{"formula": "Sc2Ti3N4", "sg": "P-3m1", "case": "keeping the Sc2Hf3N4 lattice", "xc": "HSE06", "calculated band-gap energy [eV]": 0.0}
{"formula": "Ca3Se2Te", "sg": "P-3m1", "case": "at p = 2 GPa", "xc": "LDA", "calculated band-gap energy [eV]": 1.1}
{"formula": "RhNi2Al3", "sg": "P4/mmm", "xc": "HSE06", "calculated band-gap energy [eV]": 0.0}
{"formula": "ordered ZrS0.5Se1.5", "sg": "C2/m", "xc": "HSE06", "calculated band-gap energy [eV]": 1.1}
{"formula": "RuPtO4", "sg": "Cmmm", "case": "(001) plane strained biaxially by -1.2%", "xc": "AM05", "calculated band-gap energy [eV]": 0.0}
{"formula": "GaB2N2P", "sg": "P3m1", "case": "on the lattice of AlB2N2P", "xc": "HISS", "calculated band-gap energy [eV]": 0.0}
{"formula": "HfAu2Ga", "sg": "P4/mmm", "xc": "r²SCAN+SOC", "calculated band-gap energy [eV]": 0.0}
{"formula": "SnGeSi6", "sg": "Pmm2", "case": "at 4 GPa", "xc": "HSE06", "calculated band-gap energy [eV]": 0.7}
{"formula": "GeClBr", "sg": "C2/m", "case": "at 2 GPa", "xc": "HSE06", "calculated band-gap energy [eV]": 3.1}
{"formula": "Ag2SnGeBr6", "sg": "R3", "xc": "Hartree-Fock", "calculated band-gap energy [eV]": 7.8}
{"formula": "Ca2Cu2PAs", "sg": "P-6m2", "xc": "HISS", "calculated band-gap energy [eV]": 0.8}
{"formula": "CaMg2Pd3", "sg": "P4/mmm", "case": "keeping the CaMg2Ag3 lattice", "xc": "HSE06", "calculated band-gap energy [eV]": 0.0}
{"formula": "MgZn2S3", "sg": "P-3m1", "xc": "HSE06", "calculated band-gap energy [eV]": 1.6}
{"formula": "Ga2AlP3", "sg": "C222", "case": "keeping the Ga2AlAs3 lattice", "xc": "HSE06", "calculated band-gap energy [eV]": 2.1}
{"formula": "InGa2Al3As6", "sg": "P3m1", "case": "keeping the InGa2Al3P6 lattice", "xc": "HSE06", "calculated band-gap energy [eV]": 1.5}
{"formula": "Ag2ZnSnTe4", "sg": "I-42m", "xc": "HSE06", "calculated band-gap energy [eV]": 0.5}
{"formula": "ScPd2Ga", "sg": "P4/mmm", "xc": "HSE06", "calculated band-gap energy [eV]": 0.0}
{"formula": "BaCaS2", "sg": "R-3m", "case": "on the lattice of SrCaS2", "xc": "DD-PBE0", "calculated band-gap energy [eV]": 3.2}
{"formula": "Ba2ZnO3", "sg": "Immm", "xc": "M06-HF", "calculated band-gap energy [eV]": 8.2}
{"formula": "lithium nitrate", "sg": "R32", "xc": "MS-B86bl", "calculated band-gap energy [eV]": 3.2}
{"formula": "SnCSi3", "sg": "Cm", "xc": "AM05", "calculated band-gap energy [eV]": 0.0}
{"formula": "ordered Sr0.25Ca0.75Ge", "sg": "Cm", "case": "+2% axial strain along [100] at fixed cross-section", "xc": "PBEsol", "calculated band-gap energy [eV]": 0.0}
{"formula": "LiSn2I5", "sg": "C2", "case": "uniaxial strain ε = +2% along [100]", "xc": "HSE06", "calculated band-gap energy [eV]": 1.7}
{"formula": "NiCu2", "sg": "P-62m", "xc": "PBEsol", "calculated band-gap energy [eV]": 0.0}